Computed values

rVV10 gives Se5S3 in P1, No. 1 a bulk modulus of 17 GPa.
DFT-PBEsol predicts that MgPb3Sn2S6 in P3m1, No. 156 has a bulk modulus of 63 GPa.
DFT-PBEsol gives Sr2ZnO2Br2 in C2/m, No. 12 a bulk modulus of 44 GPa.
DFT-PBEsol predicts that Lu3FeSb in Pm-3m, No. 221 has a bulk modulus of 64 GPa.